DFT results

| formula | symmetry | case | functional | remark | N(E) within ~0.2 eV of E<sub>F</sub> [states/eV per atom] |
|---|---|---|---|---|---|
| IrNi<sub>2</sub>(001) surface | I4/mmm, no. 139 | 5.1 Å film | rVV10 | doubtful | 1.961 |
| Pd<sub>2</sub>Au<sub>2</sub>Bi | - | thin (100)-oriented layer, about 14 Å thick (on the ordered crystal's own axes), with Ag for the outermost Au | DFT-PBEsol | - | 0.514 |
| CoPdGe2Si2 | R3m | (11-20) surface, 5.9 Å film | DFT-PBEsol | - | 0.616 |
| Ge9C | R3m | - | DFT-PBEsol | - | 0.080 |